Calculated properties

compound; space group; case; theory; result
(010)-oriented Hf2IrPd surface; Cmcm, No. 63; d_slab = 9.6 Å; r²SCAN; "avg. NN distance r_NN 2.719 Å; distance between the top and bottom atomic planes of the slab 7.290 Å; shortest nearest-neighbor distance 2.642 Å"
(11-20)-oriented BaTlSb surface; P63mc, No. 186; d_slab = 9.7 Å; HSE; "avg. NN distance r_NN 3.140 Å; distance between the top and bottom atomic planes of the slab 7.369 Å; shortest nearest-neighbor distance 2.981 Å"
MoRu6; -; film, in (001) orientation,, t_film ≈ 12 Å, surface ∥ parent {210}_cubic, outermost Ru → Fe; GGA-PBEsol; "avg. NN distance r_NN 2.543 Å; thickness excluding van der Waals radii 10.50 Å; substituent–host nearest-neighbor distance in the film 2.433 Å"
(100)-oriented Zr2PtGa2 surface; P4/mbm, No. 127; d_slab = 6.5 Å; r²SCAN; "avg. NN distance r_NN 2.643 Å; distance between the top and bottom atomic planes of the slab 5.463 Å; shortest nearest-neighbor distance 2.525 Å"
(100)-oriented SrMoO4 surface; Cmcm, No. 63; d_slab = 7.6 Å; HSE; "avg. NN distance r_NN 1.876 Å; distance between the top and bottom atomic planes of the slab 6.417 Å; shortest nearest-neighbor distance 1.724 Å"
Zr2TaSe6; R-3, No. 148; two-dimensional (2D) nanosheet, thickness 1 layer; r²SCAN+D3(BJ); "avg. NN distance r_NN 2.624 Å; thickness excluding van der Waals radii 3.196 Å; lattice constant a 6.377 Å"
(10-10)-oriented Pd5Sn surface; R32, No. 155; d_slab = 5.5 Å; r²SCAN; "avg. NN distance r_NN 2.690 Å; distance between the top and bottom atomic planes of the slab 4.154 Å; shortest nearest-neighbor distance 2.620 Å"
BaAuGa2; -; (11-20) film, about 9 Å thick (on the ordered crystal's own axes), with Cd for the outermost Ga; GGA-PBEsol; "avg. NN distance r_NN 2.790 Å; thickness excluding van der Waals radii 7.228 Å; substituent–host nearest-neighbor distance in the film 2.693 Å"
(010)-oriented In5NP3As surface; Cm, No. 8; d_slab = 4.0 Å; r²SCAN; "avg. NN distance r_NN 2.338 Å; distance between the top and bottom atomic planes of the slab 3.341 Å; shortest nearest-neighbor distance 2.062 Å"
1T-PtSe2; P-3m1, No. 164; two-dimensional (2D) nanosheet, thickness 1 layer; rev-vdW-DF2; "avg. NN distance r_NN 2.523 Å; thickness excluding van der Waals radii 2.660 Å; lattice constant a 3.714 Å"
(100)-oriented SrMgPt2Zn surface; I-4m2, No. 119; d_slab = 4.2 Å; r²SCAN; "avg. NN distance r_NN 2.620 Å; distance between the top and bottom atomic planes of the slab 3.002 Å; shortest nearest-neighbor distance 2.465 Å"
MgY2Se3; -; film, in (001) orientation,, thickness ≈ 9 Å, indices referred to the ordered cell, Sc substituted for the outermost Y; GGA-PBEsol; "avg. NN distance r_NN 2.673 Å; thickness excluding van der Waals radii 5.573 Å; substituent–host nearest-neighbor distance in the film 2.559 Å"
(001)-oriented CaSnS2 surface; P4/nmm, No. 129; d_slab = 11.4 Å; HSE; "avg. NN distance r_NN 2.718 Å; distance between the top and bottom atomic planes of the slab 8.410 Å; shortest nearest-neighbor distance 2.686 Å"
CsCdAs; -; (100) film, about 9 Å thick (on the ordered crystal's own axes), with Bi for the outermost As; GGA-PBEsol; "avg. NN distance r_NN 3.043 Å; thickness excluding van der Waals radii 7.679 Å; substituent–host nearest-neighbor distance in the film 2.804 Å"
Rh2Cu5; C2/c; (001) surface, 10.0 Å film; r²SCAN; "avg. NN distance r_NN 2.505 Å; distance between the top and bottom atomic planes of the slab 9.306 Å; shortest nearest-neighbor distance 2.455 Å"
(001)-oriented V2WSi6 surface; C222, No. 21; d_slab = 12.7 Å; r²SCAN; "avg. NN distance r_NN 2.493 Å; distance between the top and bottom atomic planes of the slab 10.82 Å; shortest nearest-neighbor distance 2.446 Å"
(110)-oriented CrFeSi surface; F-43m, No. 216; d_slab = 13.1 Å; r²SCAN; "avg. NN distance r_NN 2.259 Å; distance between the top and bottom atomic planes of the slab 11.18 Å; shortest nearest-neighbor distance 2.191 Å"
(0001)-oriented Fe7Ni2 surface; P-3m1, No. 164; d_slab = 21.9 Å; r²SCAN; "avg. NN distance r_NN 2.421 Å; distance between the top and bottom atomic planes of the slab 21.11 Å; shortest nearest-neighbor distance 2.316 Å"
RhPt3In; -; (001) film, about 8 Å thick ({110} on the underlying tetragonal axes), with Al for the outermost In; GGA-PBEsol; "avg. NN distance r_NN 2.664 Å; thickness excluding van der Waals radii 5.748 Å; substituent–host nearest-neighbor distance in the film 2.573 Å"
(010)-oriented TiNb3Ga2 surface; Cmmm, No. 65; d_slab = 13.0 Å; GGA-PBEsol; "avg. NN distance r_NN 2.739 Å; distance between the top and bottom atomic planes of the slab 10.68 Å; shortest nearest-neighbor distance 2.718 Å"
(100)-oriented LaFeSn3 surface; I4mm, No. 107; d_slab = 7.0 Å; GGA-PBEsol; "avg. NN distance r_NN 2.674 Å; distance between the top and bottom atomic planes of the slab 5.077 Å; shortest nearest-neighbor distance 2.465 Å"
(101)-oriented Ba5Sr4Mg surface; P4/mmm, No. 123; d_slab = 17.2 Å; r²SCAN; "avg. NN distance r_NN 4.152 Å; distance between the top and bottom atomic planes of the slab 16.77 Å; shortest nearest-neighbor distance 3.702 Å"
HfTiN2; P63/mmc; (11-20) surface, 4.6 Å film; r²SCAN; "avg. NN distance r_NN 2.027 Å; distance between the top and bottom atomic planes of the slab 3.113 Å; shortest nearest-neighbor distance 1.924 Å"
(101)-oriented RhAuIn4 surface; P4/mmm, No. 123; d_slab = 14.8 Å; r²SCAN; "avg. NN distance r_NN 2.737 Å; distance between the top and bottom atomic planes of the slab 13.02 Å; shortest nearest-neighbor distance 2.684 Å"